HSE run on diamond cubic Si (space group Fd-3m), C on Si's site next to Zn on Si's site, charge 0, spin 1, about C3v symmetry, nucleus: Si with 4 Si at 2.35 to 2.37 Å, 3.86 Å from the atom with the most spin, mean of 6 alike (remark: the isotropic part lacks core polarization) finished: ²⁹Si principal hyperfine coupling constant (smallest in magnitude) = -4.36 MHz, intermediate-magnitude principal value of the ²⁹Si hyperfine tensor = -4.56 MHz, largest-magnitude principal component of A(²⁹Si) = -12.1 MHz
transition-state theory on RPBE//r2SCAN+rVV10 run on α-AlF3(01-12) with a single AlF3 ad-unit, ligand transfer F* + HCl → Cl* + HF, which hands Cl to the added Al atom (originally bonded to 5 F), surface area of 1.92 nm² per cell (remark: r2SCAN+rVV10 missed its lab check on barriers; a higher saddle may lie on the way; the barrier may be largely the molecule's release from another site) finished: base-10 logarithm of the forward rate per unoccupied site in s⁻¹, from the gas at 1 Torr, 150 °C = -7.4, base-10 logarithm of the forward rate per unoccupied site in s⁻¹, from the gas at 1 Torr, 250 °C = -5.5, base-10 logarithm of the forward rate per unoccupied site in s⁻¹, from the gas at 1 Torr, 350 °C = -4.2, log10 k (k in s⁻¹) at 150 °C, starting from the adsorbed state = -0.3, log10 k (k in s⁻¹) at 250 °C, starting from the adsorbed state = 2.3, log10 k (k in s⁻¹) at 350 °C, starting from the adsorbed state = 4.2
r²SCAN run on rutile SnO2, tin vacancy next to a hydrogen interstitial, ground-state configuration in each charge state (remark: the supercell may bias an open shell's anisotropy; not checked against measurements) finished: lowest principal value of the elastic dipole tensor for q = -2, E_F = E_VBM (positive = expansive) = 1.0 eV, intermediate principal value of the elastic dipole tensor (positive = expansive) for charge state -2, Fermi level at the VBM = 6.7 eV, highest principal component of the elastic dipole tensor, P_max (charge state -2, Fermi level at the valence band maximum, positive for expansion of the host) = 13.0 eV
optB88-vdW//r2SCAN+rVV10 run on clean W(110) surface, reaction HfCp(NMe2)3 → Hf(C5H5)(NMe2)2* + NMe2* (HfCp(NMe2)3 = (cyclopentadienyl)tris(dimethylamido)hafnium), A = 1.13 nm² per cell (remark: r2SCAN+rVV10 missed its lab check on barriers; crowded by its periodic images; the adsorbed molecule has a nearly broken bond) finished: activation barrier from the adsorbed state = 0.95 eV
r2SCAN-D4//ωB97X-D3(BJ) run on the gas-phase ion-pair formation e⁻ + ReO3(OMe) → ReO2(OMe)⁺ + O⁻ + e⁻ (remark: not checked against measurements) finished: reaction threshold energy from thermochemistry at 0 K = 13.62 eV
RPBE//rev-vdW-DF2 run on the reaction C2H2* → 2 CH* on Si-terminated NiSi2(111) (remark: a much lower path may exist) finished: E_a from the adsorbed reactant = 2.03 eV, transition-state energy relative to the gas-phase reactant = 0.75 eV
HSE06 ΔSCF on r2SCAN+rVV10 geometries run on bare non-crystalline InGaZnO4, C atom (in C6H15O3Si; bonded to 2 H, O and C; one of 3 alike) of reacted Si(OEt)4 (split into C6H15O3Si (on O and Zn) and C2H5O (on Zn)), adsorbate coverage of 0.86 per nm² (remark: its lab check passed, but had no case like this; one small patch, and a learned potential made the glass; other products may be lower) finished: BE(C 1s) relative to E_vac of the surface prior to adsorption (single-line experimental calibration) = 292.62 eV
r2SCAN-D4//rev-vdW-DF2 run on solid Ga(C17H32N3)(Me)2 (C17H32N3 has SMILES CCN(CC)C(=NC1CCCCC1)[N-]C1CCCCC1), molecular crystal, space group C2/c, 2 formula units per primitive cell, hypothetical packing copied from the Al analogue (remark: the same calculation in rev-vdW-DF2 missed its lab check on differences between like compounds) finished: electronic sublimation energy (no vibrational corrections) = 123.6 kJ mol⁻¹, sublimation enthalpy at 298 K, estimated as the static lattice energy magnitude minus 2RT = 118.6 kJ mol⁻¹, static sublimation energy (D4 dispersion term only) = 84.1 kJ mol⁻¹